First-principles data

With DFT-PBEsol, we obtain for CaPb2Se3 (space group No. 139) (using the CaPb2S3 cell parameters) a calculated energy band gap of 0.57 eV.
With DFT-HSE06, we obtain for cubic perovskite CaVO3 (using the SrVO3 cell parameters) a calculated energy band gap of 0.00 eV.